B4 ZnO (10-10) surface, d_slab = 5.7 Å / HSE06@PBE / electron affinity (EA) 4.44 eV; vs experiment: electron affinity 4.6 eV (single crystal, (10-10) face, sputtered and annealed, extrapolated to time zero after annealing, ARUPS)
TaWN2 (space group Imm2), neutral N vacancy, 32-atom cell, from the pure elements / LDA (remark: doubtful: it includes the strain energy of another functional's geometry) / formation enthalpy 3.29 eV
TiGeSi (space group C2/c), (010) surface, 12.5 Å film / PBE / E_vac − E_F 4.51 eV
YSc2InN4 (space group I-4m2), neutral Sc vacancy (site 1 of 2), under -0.75% of biaxial strain in the (001) plane, 40-atom cell, from the pure elements / r2SCAN / formation enthalpy 9.28 eV